DFT results

HISS run on O dangling bond (backed by one Si) near the interface of SiO2 on Si(001), 3.8 Å into the amorphous SiO2 from interface 1, total charge 0, reaction: O-H + H′2 → O-H′ + HH′ (remark: one path at one site in one model; the reactants have a lower arrangement; the same calculation in HSE06 missed its lab check) finished: IS energy vs. isolated neutral passivated site + H₂(g) = 0.11 eV
HSE06 on r²SCAN geometries run on a-In–Ga–Zn–O with cation ratio In:Ga:Zn = 1:3:6, In atom (neighbours O at 2.05, 2.12, 2.15, 2.25 and 2.27 Å; nearest metal Zn at 3.01 Å; 2.6 Å from the defect) at an O vacancy (charge +1; the missing O was bonded to 3 In and 1 Zn; nearest metals In at 2.3 Å, Zn at 2.5 Å, In at 2.5 Å, In at 2.6 Å and In at 3.0 Å) (remark: not checked against measurements; a learned potential made the glass; it may ionize in a larger cell; this method's Ga and In couplings were 30 to 70% too small in two measured radicals; the isotropic part lacks core polarization; this form is never the stable one in HSE06) finished: isotropic hyperfine constant A_iso of ¹¹⁵In = 407 MHz, principal hyperfine parameter Aii of ¹¹⁵In (smallest in magnitude) = 398 MHz, intermediate-magnitude principal value of the ¹¹⁵In hyperfine tensor = 400 MHz, ¹¹⁵In A-tensor principal value (largest by absolute value) = 422 MHz
r2SCAN run on Σ55 (756)[11-2] symmetric tilt grain boundary in bcc Ta (remark: this method missed its lab check) finished: excess energy of the grain boundary per unit area = 1.468 J m⁻², excess volume per unit area = 0.12 Å
PBE0-D3(BJ)//ωB97X-D3(BJ) run on gaseous RuH⁻, triplet, anion of: ruthenium monohydride finished: electronic energy of the quintet relative to the triplet = 0.31 eV